First-principles data

- reactant complex of the gas-phase reaction Ru(dmpd)2 + Si(OH)4 → Ru(OSi(OH)3)(dmpd) + Hdmpd, singlet; second reactant: a molecular model of a silanol, in a model with no Si-H; surface modeled: silica; Hdmpd: 2,4-dimethyl-1,3-pentadiene, dmpd: 2,4-dimethylpentadienyl: PW6B95-D3(BJ)//ωB97X-D3(BJ) (remark: not checked against measurements) H(298 K) − ΣH(free reactants, 298 K) -33.5 kJ mol⁻¹
- amorphous oxide of In and Ga in the atomic ratio 1:1, O atom (bonded to 2 In and 1 Ga at 1.83 to 2.09 Å), defect-free, quenched sample 1: r²SCAN with semicore states (remark: such values missed their lab check; a learned potential made the glass) nuclear quadrupole coupling constant C_Q of ¹⁷O 4.89 MHz